With optB88-vdW//rev-vdW-DF2, we obtain for the reaction CH3CN* + O* → CH2CN* + OH* on W(110) (remark: not checked against measurements) a ΔE of reaction with adsorbates at infinite separation of 1.64 eV.
Calculations on the reaction C3H9Si* + H2 → C3H10Si + H* at a full inhibitor layer of (dimethylamino)trimethylsilane (bound by SiMe3(NMe2) + H* → SiC3H9* + C2H7N; 2.7 per nm²) on non-crystalline Al2O3 with 7.2 surface OH groups per square nanometer (1.11 nm² supercell, gas pressure 10 Pa) with transition-state theory on ωB97M-V//r2SCAN+rVV10 (remark: r2SCAN+rVV10 missed its lab check on layers' densities and losses; one patch of a glass that a learned potential made; the slab has a lower form; with estimated vibrations) yield a base-10 logarithm of the unimolecular rate constant from the adsorbed state in s⁻¹ at 250 °C of -13.5.
With CCSD(T)//ωB97X-D3(BJ), we obtain for the gas-phase electron-impact dissociative ionization e + Ru(C2H4)(CO) → Ru(CO)⁺ + C2H4 + 2e (remark: not checked against measurements; some of this molecule's thresholds have a large triples correction; a ground state's spin is unsure) a minimum energy thermochemically required for the reaction at 0 K of 9.17 eV.
With ωB97M-V//ωB97X-D3(BJ), we obtain for the gas-phase dissociation In(O2CH)⁻ → In + O2CH⁻ (remark: not checked against measurements) a dissociation energy (T = 0 K) of 1.30 eV.